1. L10 PdAu in P4/mmm: r2SCAN total DOS at the Fermi energy calculated with SOC 0.53 per eV per atom